We ran r²SCAN molecular dynamics on the recoil ejection of H from the surface of HCl-modified H-Si(111) (originally one H on each top Si, 5.2 HCl/nm² added) (kick along the outward normal to the H atom, which has 1 H-Si bond to the surface and lies 2.27 Å below the highest atom, 1.15 nm² cell at 0 K, one trajectory after a recoil of 4.203 eV) and found that its local magnetic moment in the atomic spheres of the H at 39.58 fs is 0.38 μB and its local magnetic moment in the atomic spheres of the H at 48.86 fs is 0.38 μB.